With WC, we obtain for SrAl2C2 [P-3m1, No. 164] ((0001) in-plane biaxial strain of +2.4%, no out-of-plane cell relaxation) an energy relative to the unstrained structure of 15.01 meV/atom and a mean in-plane stress (negative in compression) of 6.649 GPa. Calculations on Sn4SiGe3 [Cm, No. 8] (uniaxially strained by +1% along [001], zero transverse strain) with PBEsol+D3(BJ) yield an energy relative to the unstrained structure of 0.883 meV/atom and a uniaxial stress σ (positive in tension) of 0.908 GPa. With PET-OMat-S (machine-learned potential), we obtain for Cd3Zn2Se2Te3 [Imm2, No. 44] ((010)-plane biaxial strain: -2%) an energy relative to the unstrained structure of 5.696 meV/atom and a mean in-plane stress (negative in compression) of -1.478 GPa. With CHGNet 0.3.0 (machine-learned potential), we obtain for Ba2SrLa3Ca6 [I4mm, No. 107] ((110)-plane biaxial strain: +1.5%) an energy relative to the unstrained structure of 0.820 meV/atom and a mean in-plane stress (negative in compression) of 0.200 GPa. With r2SCAN+D3(BJ), we obtain for KCuO [I4/mmm, No. 139] ((001)-plane biaxial strain: +3%) an energy relative to the unstrained structure of 8.589 meV/atom and a mean in-plane stress (negative in compression) of 2.248 GPa. Calculations on CdSiF6 [R-3, No. 148] ((10-10)-plane biaxial strain: -2%) with DFT (LDA) yield an energy relative to the unstrained structure of 2.332 meV/atom and a mean in-plane stress (negative in compression) of -1.663 GPa. With r2SCAN+D3(BJ)-ATM, we obtain for LuCuO2 [R-3m, No. 166] ((10-10)-plane biaxial strain: +1%) an energy relative to the unstrained structure of 2.607 meV/atom and a mean in-plane stress (negative in compression) of 2.879 GPa. Calculations on cinnabar-type HgO ((11-20) in-plane biaxial strain of +4.5%, no out-of-plane cell relaxation) with r2SCAN+D3(BJ) yield an energy relative to the unstrained structure of 16.86 meV/atom and a mean in-plane stress (negative in compression) of 3.212 GPa. With DFT-HSE06, we obtain for CdGa4Bi4Te [R3m, No. 160] ((11-20)-plane biaxial strain: -1.5%) an energy relative to the unstrained structure of 4.337 meV/atom and a mean in-plane stress (negative in compression) of -1.440 GPa. With r2SCAN+D3(BJ)-ATM, we obtain for Th2NAsO [P3m1, No. 156] ((0001) in-plane biaxial strain of +1.5%, no out-of-plane cell relaxation) an energy relative to the unstrained structure of 8.396 meV/atom and a mean in-plane stress (negative in compression) of 4.349 GPa. With DFT-PBEsol, we obtain for rutile SnO2 [P42/mnm] (-1.2% biaxial strain in the (100) plane) an energy relative to the unstrained structure of 2.976 meV/atom and a mean in-plane stress (negative in compression) of -3.024 GPa. Calculations on PdPtSn2S8 [P-1, No. 2] ((100)-plane biaxial strain: +3.6%) with rVV10 yield an energy relative to the unstrained structure of 25.63 meV/atom and a mean in-plane stress (negative in compression) of 5.084 GPa. Calculations on Ga2Al3As5 [Cm, No. 8] (under uniaxial strain of -2.4% in the [100] direction) with DFT (LDA) yield an energy relative to the unstrained structure of 5.222 meV/atom and a uniaxial stress σ (positive in tension) of -3.102 GPa. With MACE-MPA-0 (machine-learned potential), we obtain for InFeB2O6 [R-3, No. 148] (under uniaxial strain of +1% in the [11-20] direction) (remark: not the ground state) an energy relative to the unstrained structure of 0.757 meV/atom and a uniaxial stress σ (positive in tension) of 2.420 GPa. Calculations on Pb3ZnSTe2Se [Pm, No. 6] (uniaxially strained by +2.4% along [001], zero transverse strain) with DFT-r2SCAN yield an energy relative to the unstrained structure of 2.439 meV/atom and a uniaxial stress σ (positive in tension) of 0.983 GPa. Calculations on Si4C3Ge [I-42m] (+1% uniaxial strain along [110], other dimensions held) with vdW-DF3-opt2 yield an energy relative to the unstrained structure of 1.291 meV/atom and a uniaxial stress σ (positive in tension) of 3.429 GPa.